Simulation summary

1. (1̄11)-oriented monoclinic ZrO₂ after surface hydroxylation (4.5 × 10¹⁴ OH/cm² in bridging sites), surface Zr atom (bonded to 6 O, and to F of the adsorbate; 1.5 Å below the adsorbate-free surface's top heavy atom; one of 2 alike) beside intact adsorbed WF6, adsorbed at a surface density of 0.75 × 10¹⁴ per cm²: PBEsol ΔSCF on r2SCAN+rVV10 geometries (remark: its lab check passed, but had no case like this; its calibration, in a metal, may not carry over; a bond of the surface opens; less sure for a transition metal in a compound) Zr 3d5/2 BE (vs. E_vac of the adsorbate-free surface, one-point calibration to experiment) 185.99 eV